Calculated properties

Crystal	Case	Theory	Remark	Bader effective charge of aluminum in the ground state [e]	Al Bader charge (core-hole state, incl. hole charge) [e]
hydroxylated α-Al$_{2}$O$_{3}$(0001) surface with 15.3 bridging OH groups per nm²	surface Al atom (bonded to 5 O; 1.4 Å below the adsorbate-free surface's top heavy atom) beside intact adsorbed BCl3, adsorbed at an areal density of 0.73/nm²	r²SCAN on r²SCAN+rVV10 geometries	a bond of the surface opens	2.50	2.96